Simulation summary

Q: What does rev-vdW-DF2 give for the band of the Mo-O stretch of O bonded to Mo and three Ti (mixed with the symmetric Ti-O stretch of O bonded to Mo and three Ti; one mode per cell) at the reacting site after the step O-H* + MoO2Cl2 → O-MoO2Cl* + HCl on O-capped TiN(111), 1 ML O at next-layer N sites, H on one O in three (0.9 nm² surface cell) (remark: an idealized termination; the product may have lower forms)?
A: The mean length of the stretching bonds is 1.917 Å.

Task: estimate the HSE06 ΔSCF on r2SCAN+rVV10 geometries result for a Zr atom (in C9H24N3Zr; bonded to 3 N, and to 2 O of the surface) of the adsorbed product of the step O-H* + Zr(NEtMe)4 → O-Zr(NEtMe)3* + HNEtMe on Ta2O5 (amorphous, 4.7 surface OH per nm²) (surface coverage 0.79 nm⁻²) (remark: not checked against measurements; one small patch, and a learned potential made the glass; the surface is metastable, as it has a lower form; the product may have lower forms; less sure for a transition metal in a compound).
Answer: core-level Zr 3d5/2 binding-energy shift (relative to Zr bonded to 4 N in gaseous Zr(NEtMe)4) 0.18 eV

Q: What does PBEsol ΔSCF on r2SCAN+rVV10 geometries give for a C atom (in C13H17HfO; bonded to 3 C and Hf; one of 2 alike) of reacted Hf(MeCp)2Me(OMe) (split into C13H17HfO (on Mo and O) and CH3 (on Mo)) on Mo(110)-(2×1)-O (θ = 1/2, 3-fold hollow sites) (surface coverage 0.55 nm⁻²) (remark: its lab check passed, but had no case like this; other products may be lower)?
A: The core-level C 1s binding energy (from the Fermi level, calibrated to one measured line) is 285.00 eV.

Task: estimate the r2SCAN+rVV10 result for the ligand transfer F* + TiBr4 → Br* + TiFBr3, which hands Br to a top La atom (originally bonded to 9 F) on (0001)-oriented LaF3 surface (1.33 nm² supercell) (remark: other bonds change too; the saddle may be that of another motion).
Answer: Br-La distance at the transition state (a bond that the reaction forms) 3.15 Å, Ti-F distance at the transition state (a bond that the reaction forms) 1.96 Å, Ti-Br distance at the transition state (a bond that the reaction breaks) 2.57 Å, F-La distance at the transition state (a bond that the reaction breaks) 4.01 Å and lower bound on the transition state's imaginary frequency 33 cm-1

Task: estimate the r2SCAN+rVV10 result for a surface O atom (bonded to 3 In; accepting an H bond from N; 0.5 Å below the adsorbate-free surface's top heavy atom) beside reacted Hf(NMe2)4 (turned into C8H25HfN4 (with H from the slab, on In and O)) on bixbyite (Ia-3) In2O3 with a hydroxylated (111) face carrying bridging OH at an areal density of 3.4 nm⁻² (surface coverage 0.56 nm⁻²) (remark: other products may be lower).
Answer: shortest bond length O-In 2.09 Å, longest bond length O-In 2.19 Å and hydrogen-bond length from H to its acceptor (accepted from N) 1.60 Å

Task: estimate the r²SCAN result for an O atom (of a hydroxyl; neighbours In at 2.28 Å (which has 6 O), In at 2.36 Å (6 O), In at 2.53 Å (4 O); H at 0.995 Å; 0.99 Å from the defect) at interstitial H (charge -1; as a hydroxyl; nearest metals In at 2.4 Å, In at 2.7 Å, In at 2.7 Å, In at 2.8 Å and Zn at 2.8 Å) in amorphous In-Zn oxide (In:Zn = 2:1) (remark: not checked against measurements; a learned potential made the glass; the structure isn't a minimum in HSE06; it may ionize in a larger cell; metals trap two of the electrons, and in HSE06 such forms are almost never as stable as charge +1; without the cell's charged background, about 0.2 eV higher per unit of positive charge; with the core hole its sign may differ).
Answer: initial-state O 1s binding-energy shift (relative to its element's mean in the defect-free film) 0.04 eV and initial-state O 1s binding-energy shift (relative to the same atom without the defect) 0.54 eV

Q: What does HSE06 give for La on Hf's site next to W on Hf's site in monoclinic HfO2 (space group P21/c) (charge -2, spin 3/2, about C1 symmetry, nucleus: W with 6 O at 2.03 to 2.20 Å, part of the defect and with the most spin) (remark: transition-metal guests' couplings missed their lab check; much of the isotropic part may be the PAW potential's error; the PAW potential made test molecules' isotropic parts too large; the orbital term is left out, and may be large; the isotropic part lacks core polarization; in a test radical the isotropic part was over 25% off the all-electron value)?
A: The principal ¹⁸³W hyperfine value (smallest in size) is -167 MHz, the principal ¹⁸³W hyperfine value (middle in size) is -172 MHz and the principal ¹⁸³W hyperfine value (largest in size) is -174 MHz.

Task: estimate the r2SCAN+rVV10 result for monoclinic (P21/c) ZrO2 with Mg on 3.12% of the cation sites, compensating vacancies on 1.56% of the O sites and uncompensated vacancies on 1.56% of the O sites (stress-free, one quasi-random Zr31MgO62 cell).
Answer: mean Born effective charge of Mg 2.35 e, mean Born effective charge of Zr 5.20 e and mean Born effective charge of O -2.64 e

Q: What does transition-state theory on ωB97M-V//r2SCAN+rVV10 give for the reaction CH3* + H* → CH4(g) (recombinative desorption) at two bonded surface atoms (In-CH3 and Sb-H) on otherwise unpassivated InSb(110) surface (1.80 nm² supercell) (remark: r2SCAN+rVV10 missed its lab check on barriers)?
A: The log10 of the rate constant of crossing the barrier in s⁻¹ (300 °C) is -1.3, the log10 of the rate constant of crossing the barrier in s⁻¹ (400 °C) is 0.8 and the log10 of the rate constant of crossing the barrier in s⁻¹ (500 °C) is 2.4.

Q: What does r2SCAN+rVV10 give for a neutral Sb atom on Si's site in P-capped Si(001)-2×1, clean (cell area 2.36 nm²) (remark: a carrier lies partly on the slab's underside; includes a rearrangement of the surface)?
A: The mean length of the Sb atom's bonds to the host (in the third atomic layer (under a dimer row)) is 2.52 Å.

Task: estimate the harmonic transition-state theory on r2SCAN+rVV10//rev-vdW-DF2 result for the elementary step Hf(NH)I4* → HfI4* + NH* on HfN(100) with mixed Hf/N termination (remark: the same calculation in rev-vdW-DF2 missed its lab check on barriers; the saddle has no imaginary mode on a rigid slab).
Answer: log10 of the forward rate constant in s⁻¹ (200 °C) -9.7, log10 of the forward rate constant in s⁻¹ (300 °C) -5.9, log10 of the forward rate constant in s⁻¹ (400 °C) -3.2 and log10 of the backward rate constant in s⁻¹ (300 °C, per site at unit coverages) 0.7

Q: What does r²SCAN give for an unsupported (01-11) film with a thickness of 0.7 nm, made of ditantalum nitride (space group P-3m1, trigonal) (9-atomic-layer slab, both surfaces Ta-terminated, unrelaxed spacing of 0.18 Å to the subsurface N layer, T = 300 K, transport along [11-2-3]) (remark: not checked against measurements)?
A: The ballistic conductance per width is 4.57 G₀/nm, the ballistic conductance per cross-sectional area is 0.505 ×10¹⁵ S/m², the ratio to the bulk's ballistic conductance per area is 0.582 and the ratio to the bulk's conductivity (at the same constant relaxation time) is 0.368.